DFT results

formula & case & theory & remark & shortest Sn–N bond length [Å] & longest Sn–N bond [Å] & d_Sn-C [Å] & shortest Sn–O bond length to the surface [Å] & d$_{max}$(Sn–O_surf) [Å] & height above the topmost non-hydrogen atom of the adsorbate-free surface [Å] \\
\hline
hydroxylated wurtzite ZnO(0001) surface with 5.6 OH per nm² in bridge sites & Sn atom (in C7H19N2Sn; bonded to 2 N and C, and to 2 O of the surface) of the adsorbed product of the step O-H* + Sn(iPr)(NMe2)3 → O-Sn(iPr)(NMe2)2* + HNMe2, areal coverage of 0.92 per square nanometer & r2SCAN+rVV10 & the slab has an unscreened polarization field; the product may have lower forms & 2.17 & 2.20 & 2.19 & 1.98 & 2.10 & 1.4 \\